transition-state theory on PBE0-D3(BJ) run on gas-phase reaction SiMe2Cl2 + H2O → SiMeCl2(OH) + CH4 (remark: not checked against measurements; the barrier from the reactants' complex may be much higher) finished: log10 of the pseudo-first-order rate constant in s⁻¹ at 100 Pa of co-reactant and 200 °C = -17.5, log10 of the pseudo-first-order rate constant in s⁻¹ at 100 Pa of co-reactant and 300 °C = -14.0, log10 of the pseudo-first-order rate constant in s⁻¹ at 100 Pa of co-reactant and 400 °C = -11.6
ωB97M-V/SMD//B3LYP-D4 run on Si-N cleavage reaction in the SiN_x wet etch by aqueous HF (model cluster Si(NH2)2F-NHSiH3), 1 further explicit water, etchant at 1 mol/L, associative path (remark: this method missed its lab check; probably overstates the barrier, as another protonated group would leave first; ωB97M-V's Si-N barriers are far below those from measured etch rates) finished: gas-phase electronic contribution to the activation free energy at 25 °C = 41.5 kJ mol⁻¹, continuum solvation contribution to the Gibbs energy of activation at 25 °C = 48.8 kJ mol⁻¹, contribution of the zero-point energy change to the free energy of activation at 25 °C = -12.3 kJ mol⁻¹, thermal enthalpy contribution to ΔG‡ at 25 °C = -5.3 kJ mol⁻¹, entropic component of the activation free energy (−TΔS, 25 °C) = 12.0 kJ mol⁻¹
transition-state theory on rev-vdW-DF2//r²SCAN+rVV10 run on OH-terminated amorphous SiO2 (4.1 OH nm⁻²), trimethylindium adsorbed, 1.45 nm² cell, gas at 10 Pa (remark: not checked against measurements; one patch of a glass that a learned potential made; the slab has a lower form) finished: log10 of the equilibrium site occupancy (fraction of sites) by the intact molecule at 250 °C, neglecting reactions = -8.8
RPBE//rev-vdW-DF2 run on brookite titanium(IV) oxide (remark: not checked against measurements) finished: E_f = -2.85 eV atom⁻¹; vs measured: formation enthalpy -941.8 kJ/mol (brookite, 298 K)
ωB97M-V//r²SCAN+rVV10 run on β-Si3N4(0001) with 6.0 × 10¹⁴ cm⁻² OH and 6.0 × 10¹⁴ cm⁻² NH, full inhibitor layer of trimethoxy(propyl)silane (bound by Si(nPr)(OMe)3 + H* → SiC5H13O2* + CH4O), 1.50 nm² cell, 2.0 molecules per nm² (remark: r2SCAN+rVV10 missed its lab check on layers' densities and losses; the slab has a lower form; this layer may not form) finished: mean energy of reaction per molecule = -0.99 eV, reaction energy for re-adsorption of the most weakly bound molecule = -1.17 eV
LAK on r²SCAN geometries run on P63mc phase of ZnO incorporating 2.6×10²¹ Ga atoms per cm³ in place of 6.25% of its Zn atoms, periodic array of neutral dopants, at the undoped r2SCAN lattice, no spin-orbit coupling (remark: the same calculation in HSE06 missed its lab check) finished: band-filling shift of the absorption edge for as many electrons in the rigid bands of the dopant-free host = 1.965 eV, optical effective mass of the undoped host in the rigid-band approximation at the same electron concentration = 0.579 m₀, unscreened intraband plasma energy ħω_p of the dopant-free host with the Fermi level rigidly shifted to the same electron density = 2.51 eV
ωB97X-D3(BJ) run on precursor complex for gas-phase conversion of HfCl4 and SiH3OH into Hf(OSiH3)Cl3 and HCl, singlet; second reactant: a molecular model of a lone silanol, in its smallest model; surface modeled: silica finished: d(Hf–Cl) for the bond broken by the reaction = 2.37 Å, hafnium-chlorine bond order from Mayer analysis for the bond that the reaction breaks = 1.01, d(H–O) for the bond broken by the reaction = 0.97 Å, hydrogen-oxygen bond order from Mayer analysis for the bond that the reaction breaks = 0.91, separation of the hafnium and oxygen atoms between which the reaction forms a bond = 2.30 Å, Mayer bond index of the Hf-O bond that the reaction creates = 0.33
r²SCAN+rVV10 run on Si(100)-(2×1) with one OH and one H on each dimer, all OH on the same side of the dimer row, etch step (*Si)2(*SiH)Si(OH) + HCl(g) → (*Si)2SiCl(OH) + *SiH2 (HCl breaking the Si-Si dimer bond), 1.18 nm² cell (remark: this method missed its lab check on barriers) finished: activation energy Ea, referenced to the adsorbed state = 1.00 eV, transition-state energy relative to the separated reactants = 0.48 eV, Ea,rev = 1.45 eV
r²SCAN+rVV10 run on bare Cu(111), surface Cu atom (bonded to 9 Cu; level with the surface's top heavy atom; one of 16 alike) finished: length of the shortest copper–copper bond = 2.50 Å, longest Cu–Cu bond = 2.52 Å
r²SCAN ΔSCF on r²SCAN+rVV10 geometries run on clean Co(0001) surface, Mo atom (in F5Mo; bonded to 5 F, and to Co of the surface) of the adsorbed product of the step MoF6 → MoF5* + F*, coverage 1.19 per nm² (remark: not checked against measurements; the product may have lower forms; about the mean of a spin-split line; less sure for a transition metal in a compound) finished: Mo 3d5/2 chemical shift from molybdenum bonded to 6 F in the free MoF6 molecule, vacuum-referenced by adding the adsorbate-free surface's work function = -9.26 eV, molybdenum 3d5/2 chemical shift (initial-state part, relative to molybdenum bonded to 6 F in MoF6 vapour, after adding the work function of the surface without adsorbates) = -5.06 eV, screening contribution ΔE_scr to the Mo 3d5/2 XPS shift from Mo with 6 F nearest neighbours in MoF6 vapour, after adding the surface's pre-adsorption work function = -4.20 eV
CCSD(T)//ωB97X-D3(BJ) run on gas-phase ion-pair formation e⁻ + MoCpH → MoCp⁺ + H⁻ + e⁻ (remark: not checked against measurements; some of this molecule's thresholds have a large triples correction; a ground state's spin is unsure) finished: thermochemical threshold Eth(0 K) = 8.25 eV
PBEsol ΔSCF on r²SCAN+rVV10 geometries run on a-HfO2 (6.7 F/nm²), surface F atom (bonded to 2 Hf; 1.6 Å below the surface's top heavy atom; one of 7 alike) (remark: its lab check passed, but had no case like this; one small patch, and a learned potential made the glass; the surface is metastable, as it has a lower form) finished: F 1s core-electron binding energy (CEBE) relative to vacuum after calibration to a single measured line = 691.17 eV